1. AcAg₂Ge₂ in I4/mmm: r²SCAN avg. Bader vol. (Ac) 25.6 Å^3, avg. Bader vol. (Ag) 20.6 Å^3, avg. Bader vol. (Ge) 21.7 Å^3
2. Ba₅As₂O₂ in Fmmm: r²SCAN+rVV10 avg. Bader vol. (Ba) 29.8 Å^3, avg. Bader vol. (As) 49.4 Å^3, avg. Bader vol. (O) 19.6 Å^3
3. C₆H₇Br₂N in P2₁/c: r²SCAN+rVV10 avg. Bader vol. (C) 10.0 Å^3, avg. Bader vol. (H) 5.4 Å^3, avg. Bader vol. (N) 14.1 Å^3, avg. Bader vol. (Br) 39.4 Å^3
4. C₃H₇NS in P2₁2₁2₁: r²SCAN+rVV10 avg. Bader vol. (C) 9.6 Å^3, avg. Bader vol. (H) 6.2 Å^3, avg. Bader vol. (N) 11.3 Å^3, avg. Bader vol. (S) 31.1 Å^3
5. Eu₂ScNbO₇ in Imma: r²SCAN avg. Bader vol. (Eu) 15.1 Å^3, avg. Bader vol. (Sc) 8.4 Å^3, avg. Bader vol. (Nb) 8.8 Å^3, avg. Bader vol. (O) 13.6 Å^3
6. Sr₂MgAu₄Si₃ in P4̄m2: r²SCAN avg. Bader vol. (Sr) 18.2 Å^3, avg. Bader vol. (Mg) 6.4 Å^3, avg. Bader vol. (Au) 27.4 Å^3, avg. Bader vol. (Si) 17.7 Å^3
7. CsThBr5 in C2/c: r²SCAN+rVV10 avg. Bader vol. (Cs) 40.3 Å^3, avg. Bader vol. (Th) 21.5 Å^3, avg. Bader vol. (Br) 41.3 Å^3
8. Nb₆Mo₅Ge in Immm: r²SCAN avg. Bader vol. (Nb) 15.0 Å^3, avg. Bader vol. (Mo) 18.2 Å^3, avg. Bader vol. (Ge) 18.7 Å^3